Computed values

When an O atom (of a hydroxyl; neighbours Zn at 2.03 Å (which has 4 O), Zn at 2.08 Å (4 O), In at 2.28 Å (6 O); H at 0.996 Å; 1.0 Å from the defect) at interstitial H (charge +1; as a hydroxyl; nearest metals Zn at 2.3 Å, Zn at 2.6 Å, In at 2.6 Å, In at 2.6 Å and Ga at 2.8 Å) in amorphous In-Ga-Zn-O (In:Ga:Zn = 5:1:3) is calculated with LAK on r2SCAN geometries (remark: such values missed their lab check; a learned potential made the glass), the ¹⁷O quadrupole coupling constant (C_Q) is -4.54 MHz and the quadrupole asymmetry parameter η is 0.32.
We ran DFT (r2SCAN) on an O atom (bonded to 1 In, 1 Ga and 2 Zn; to 1 In, 1 Ga and 1 Zn without the defect; 2.52 Å from the defect) at an O vacancy holding one H (charge -1; as H on metal; the missing O was bonded to 1 In, 1 Ga and 1 Zn; nearest metals Zn at 1.6 Å, In at 2.0 Å, Ga at 2.5 Å, Zn at 3.1 Å and Zn at 3.5 Å) in InGaZnO4 (amorphous, quench rate = 270 K/ps) (remark: such values missed their lab check; a learned potential made the glass; it may ionize in a larger cell; metals trap two of the electrons, and in HSE06 such forms are almost never as stable as charge +1; includes a lasting rearrangement of the glass) and found that its ¹⁷O quadrupole coupling constant (C_Q) is -2.10 MHz and its quadrupole asymmetry parameter η is 0.34.
When an O atom (neighbours Zn at 1.96 Å (which has 4 O), In at 2.03 Å (5 O), In at 2.13 Å (5 O); 2.53 Å from the defect) at an O vacancy (charge +2; the missing O was bonded to 4 In; nearest metals In at 2.1 Å, In at 2.3 Å, In at 2.6 Å, In at 2.7 Å and Zn at 3.0 Å) in non-crystalline In-Zn oxide of metal composition In:Zn = 1:1 is calculated with LAK on r2SCAN geometries (remark: such values missed their lab check; a learned potential made the glass; includes a lasting rearrangement of the glass), the ¹⁷O quadrupole coupling constant (C_Q) is 4.91 MHz and the quadrupole asymmetry parameter η is 0.09.
We ran DFT (r2SCAN) on an O atom (bonded to 3 In and 1 Ga; 2.83 Å from the defect) (the lower in coupling of 2 such) at an O vacancy holding one H (charge +1; as H on metal; the missing O was bonded to 4 In; nearest metals In at 2.0 Å, In at 2.3 Å, In at 2.6 Å, In at 2.7 Å and Ga at 3.4 Å) in amorphous In-Ga-Zn-O (In:Ga:Zn = 10:1:1) (remark: such values missed their lab check; a learned potential made the glass) and found that its ¹⁷O quadrupole coupling constant (C_Q) is -2.91 MHz and its quadrupole asymmetry parameter η is 0.73.